{"formula": "BaSrI3", "sg": "Cmc21, no. 36", "xc": "r2SCAN+rVV10", "formation energy per atom [eV per atom]": -1.8}
{"formula": "CsAg2BS3", "sg": "Pmmn, no. 59", "xc": "r2SCAN", "formation energy per atom [eV per atom]": -0.6}
{"formula": "SrNi2B2", "sg": "C2/c, no. 15", "xc": "r2SCAN", "formation energy per atom [eV per atom]": -0.3}
{"formula": "antiperovskite Gd3AlC", "xc": "r2SCAN", "formation energy per atom [eV per atom]": -0.4}